r2SCAN+rVV10 predicts that P42/nmc Hf₀.₅Zr₀.₅O₂ containing 3.12 cation% Mg, compensating O vacancies on 1.56% and further uncompensated O vacancies on 1.56% of the O sites (unstressed, disorder represented by a single Zr₁₆Hf₁₅MgO₆₂ quasirandom cell) (remark: the cell is held, and may deform if free; the atoms moved further after the cell was relaxed, which leaves some stress) has an effective phonon frequency of the polar modes of 138 cm⁻¹.